First-principles data

r2SCAN+U predicts that HLaNiO3 [Pmc2_1, #26] has a volume per atom of 10.8 Å3/atom.
r2SCAN meta-GGA gives CuLi2MnP2 [I-42d, #122] a volume per atom of 14.9 Å3/atom.